Calculated properties

formula, space group, system, theory, remark, result
SnGeO₄, No. 47, -, r²SCAN, -, cell volume per atom 11 Å³ per atom
Zr₂RuGa₃, No. 194, "(10-10)-oriented surface, 9.0 Å slab", PBEsol, -, γ_surf 1.6 J m⁻²
Sc₄IrCo₂, No. 166, "neutral Co-site vacancy (VCo), 28-atom host supercell", r2SCAN+rVV10, -, density of states within about 0.4 eV of the Fermi energy 0.581 states/eV per atom
Rb₂KTlI₄, No. 10, "neutral I-site vacancy (VI) (next to 2 K, 3 Rb and 1 Tl), 32-atom host supercell", PBEsol, -, total spin moment ms of the cell 1 μB; largest local spin magnetic moment μ_spin 0.189 μB
Nb3V2CN4, P3m1, "neutral N vacancy (site 2 of 4), 40-atom cell", PBEsol, -, density of states within about 0.4 eV of the Fermi energy 0.433 states/eV per atom
Ba2PbF6, Immm, "(100) surface, 6.4 Å film", HSE06, -, "calculated direct gap Eg,dir 6.103 eV"
In₇As₂Sb₅, No. 12, "neutral Sb-on-As antisite (SbAs), 42-atom host supercell", PBEsol, -, density of states within about 0.4 eV of the Fermi energy 0.544 states/eV per atom
CrPd₂Au₆, No. 12, "(010)-oriented surface, 4.0 Å slab", PBEsol, not the ground state, density of states within about 0.2 eV of the Fermi energy 0.828 states/eV per atom; spin polarization ratio near the Fermi energy 54.21 %; largest local spin magnetic moment μ_spin 3.564 μB
Ba₅Se₄Te, No. 71, "(100)-oriented surface, 9.4 Å slab", HSE06, -, mean nearest-neighbor separation 3.167 Å; film thickness (nucleus to nucleus) 7.424 Å; minimum nearest-neighbour distance 3.133 Å
Ti₂WRu, No. 123, "(110)-oriented surface, 8.7 Å slab", MS0, doubtful: it includes the strain energy of another functional's geometry, γ_surf 2.9 J m⁻²
Ta₂PdSe₆, No. 12, -, r²SCAN, -, density of states within about 0.4 eV of the Fermi energy 0.149 states/eV per atom
Ba3Pd2Ag7, C2/m, -, TM, -, density of states within about 0.4 eV of the Fermi energy 0.464 states/eV per atom
Al₄GaN₃As₂, No. 1, -, MS-PBEl, doubtful, directional harmonic mean hole mass ⟨1/mh*⟩⁻¹ 1.466 mₑ
Al₆As₅Sb, No. 146, "neutral Al-site vacancy (VAl) (site 4 of 4), 48-site supercell, all Δμ = 0 relative to the elemental phases", r2SCAN-L, -, formation energy 4.3 eV
SrPO₃F (strontium monofluorophosphate), No. 14, -, r2SCAN+D3(BJ)-ATM, -, electron band mass 0.49 mₑ
HfZr₂C₃, -, "(10-10) slab, film thickness ~11 Å, {211}-oriented with respect to the parent cubic axes, Si in place of the outermost C", r²SCAN, -, electron work function 4.2 eV
TiSiGe, No. 13, "(001)-oriented surface, 6.3 Å slab", r²SCAN, -, γ_surf 1.6 J m⁻²
MgI₂ (magnesium iodide), No. 166, "2D form, 1-layer", r2SCAN+D3(BJ), -, "calculated direct gap Eg,dir 4.754 eV"
orthorhombic CuGeO3, Pmma, "Ru substituting for Ge, 12.5% Ru", r²SCAN, not the ground state, total spin moment ms of the cell 8 μB; largest local spin magnetic moment μ_spin 0.714 μB
Sr₄Mg₃, No. 191, "neutral interstitial O (Oᵢ), 42-atom supercell, Mg-rich conditions", r²SCAN, -, formation energy -5.8 eV
Na₂CdSiSeS₃, No. 8, -, HSEsol, -, cell volume per atom 21 Å³ per atom
SrHfB₂C₂, No. 164, "neutral C-site vacancy (VC), 24-site supercell, all Δμ = 0 relative to the elemental phases", PBEsol, -, formation energy 3.1 eV
delta-Pd₂Al₃, -, "(11-20)-oriented surface, 6.3 Å slab", PBEsol, "doubtful: the k-mesh, or the interpolation on it, may be too coarse", density of states within about 0.2 eV of the Fermi energy 0.474 states/eV per atom
Mg₂BeCdS₄, No. 160, "neutral Be-site vacancy (VBe) (site 1 of 2), 64-atom host supercell", r2SCAN+rVV10, -, total spin moment ms of the cell 2 μB; largest local spin magnetic moment μ_spin 0.408 μB